Simulation summary

compound  symmetry  system  method  theoretical Eg^dir [eV]
W3MoTe8  No. 187  (0001) biaxial strain, ε = +3%  HSE06@PBE  1.188